First-principles data

At the r2SCAN+U level, VSi2O6 [Pbca] shows a formation energy relative to the convex hull of 68 meV/atom and a density of 3.32 g cm⁻³.